a fit to the RPA's screening (on r2SCAN's bands) gives ordered In$_{0.25}$Al$_{0.75}$Sb (space group P$\bar{4}$3m) an inverse screening radius of 1.12 Å⁻¹.
a fit to the RPA's screening (on r2SCAN's bands) gives rhombohedral barium titanium oxide an inverse screening radius of 1.44 Å⁻¹.
a fit to the RPA's screening (on r2SCAN's bands) predicts that wurtzite GeSi (space group P63mc) has an inverse screening radius of 1.22 Å⁻¹.
a fit to the RPA's screening (on r2SCAN's bands) predicts that BaCdTe$_2$ (space group P3m1) has an inverse screening radius of 1.12 Å⁻¹.
a fit to the RPA's screening (on r2SCAN's bands) predicts that CaPdO$_3$ (space group Cmcm) has an inverse screening radius of 1.44 Å⁻¹.
a fit to the RPA's screening (on r2SCAN's bands) gives copper(I) aluminate (space group Pna2$_1$) an inverse screening radius of 1.38 Å⁻¹.
a fit to the RPA's screening (on r2SCAN's bands) gives YIn7N8 (space group P3m1) an inverse screening radius of 1.30 Å⁻¹.
a fit to the RPA's screening (on r2SCAN's bands) gives indium pyrosilicate (space group P4$_1$2$_1$2) an inverse screening radius of 1.44 Å⁻¹.